Simulation summary

monoclinic Ni<sub>2</sub>MoFe<sub>2</sub> (C2/m, no. 12) was studied in LAK (remark: doubtful: it includes the strain energy of another functional's geometry), where its heat of formation equals 0.18 eV per atom.